Calculated properties

Ni$_{2}$Si (Pnma), off-center O on the Ni site, the 4c Ni site whose nearest neighbor is Si at 2.29 Å by RPBE + defect scattering theory (remark: not checked against measurements; another form has nearly the same energy) -> residual resistivity in the dilute limit (averaged over directions) 33.2 μΩ cm per at.%
rhombohedral YOF (R-3m), interstitial Cu by DD-RSH-CAM (remark: a lower state may be missing; the carriers may be the host's own; a charge may not be stable; a further charge may be stable; this method missed its lab check) -> highest stable charge 3 e
Os (P63/mmc), I2 stacking fault on (0001), under 2% tensile biaxial strain in the plane by PBEsol on r2SCAN geometries (remark: not checked against measurements) -> fault energy 879 mJ/m²
gas-phase reaction TiI4 + CH3OH → Ti(CH3O)I3 + HI by transition-state theory with Eckart tunneling on r2SCAN-D4//ωB97X-D3(BJ) (remark: the same calculation in ωB97M-V missed its lab check on rates) -> log10 of the rate constant in cm³ molecule⁻¹ s⁻¹ (100 °C, high-pressure limit) -15.0, log10 of the rate constant in cm³ molecule⁻¹ s⁻¹ (200 °C, high-pressure limit) -14.6, log10 of the rate constant in cm³ molecule⁻¹ s⁻¹ (300 °C, high-pressure limit) -14.3, log10 of the rate constant in cm³ molecule⁻¹ s⁻¹ (400 °C, high-pressure limit) -14.0
amorphous Al$_{2}$O$_{3}$ with 7.2 OH groups/nm², Cl atom (bonded to Ga; accepting an H bond from O; one of 3 alike) of intact adsorbed GaCl3, coverage 0.90 per nm² by r2SCAN on r2SCAN+rVV10 geometries (remark: one small patch, and a learned potential made the glass; the surface is metastable, as it has a lower form; a bond of the surface opens) -> Bader charge of Cl (ground state) -0.59 e, Bader charge of Cl (with the core hole, counting its charge) 0.12 e, adsorbate's gain of Bader electrons with the core hole (which overstates the charge transfer) 0.12, range of the initial-state Cl 2p3/2 shifts over the like atoms (highest less lowest) 0.20 eV
(10$\bar{1}$4)-oriented NiCl$_{2}$ surface, reaction Ni* + 2 Cl* + 2 Hacac(g) → Ni vacancy + Ni(acac)2(g) + 2 HCl(g) at a top Ni atom (originally bonded to 5 Cl), 1.44 nm² cell by RPBE//r2SCAN+rVV10 (remark: r2SCAN+rVV10 missed its lab check on which materials etch; another spin state is close in energy; its electronic state is in doubt) -> overall reaction energy per atom removed 1.08 eV
CH$_{3}$C(CH$_{3}$)O adsorbate on the N/Ti-terminated TiN(100) facet by rev-vdW-DF2 -> shortest bond from adsorbate C to surface Ti 2.29 Å, shortest bond from adsorbate O to surface Ti 1.84 Å, C-C bond length within the adsorbate 1.52 Å, C-O bond length within the adsorbate 1.45 Å
YAG (Y3Al5O12) (Ia-3d), Na on Al's site, on the 16a site with 6 O neighbours at a mean 1.92 Å by DD-RSH-CAM (remark: a lower state may be missing; a charge may not be stable) -> emission width at 300 K (electron capture at charge -1) 0.79 eV
adsorbed SiH$_{3}$ on Si-terminated PtSi(011), with lattice axes ordered b < a < c, 1.58 nm² cell by rev-vdW-DF2 (remark: not checked against measurements) -> mean formation energy per adsorbate (7.6 per nm², against SiH4(g) and H2(g)) -0.51 eV, mean formation energy per adsorbate (8.9 per nm², against SiH4(g) and H2(g)) -0.27 eV, mean formation energy per adsorbate (10.1 per nm², against SiH4(g) and H2(g)) -0.05 eV
amorphous In-Ga-Zn-O (In:Ga:Zn = 4:1:1), O atom (bonded to 2 In and 1 Ga at 1.83 to 2.18 Å), defect-free, quenched sample 3 by DFT-r2SCAN (remark: such values missed their lab check; a learned potential made the glass) -> quadrupole coupling C_Q of ¹⁷O 4.63 MHz, field-gradient asymmetry η 0.17
reaction Rh(C2H4)2(acac)(g) + 9/2 CH3OH(g) → Rh(s) + Hacac(g) + 9/2 HCHO(g) + 4 CH4(g), Hacac: acetylacetone (enol), acac: acetylacetonate by rev-vdW-DF2 (remark: this method missed its lab check, putting depositions too far uphill) -> electronic reaction energy 0.44 eV, reaction free energy with each gas at 1 bar (200 °C) -2.80 eV, reaction free energy with each gas at 1 bar (300 °C) -3.35 eV, reaction free energy with each gas at 1 bar (400 °C) -3.89 eV
4H-SiC (P63mc) doped with 3.8×10²⁰ cm⁻³ Sb (0.781% of the Si sublattice), periodic array of neutral dopants, site beside 4 C (hexagonal), at the undoped r2SCAN lattice, site symmetry 3m, no spin-orbit coupling by TASK on r2SCAN geometries (remark: the same calculation in HSE06 missed its lab check; another form is close in energy, and other methods may prefer it) -> calculated change in the band gap on doping (between the host-like band edges) -0.031 eV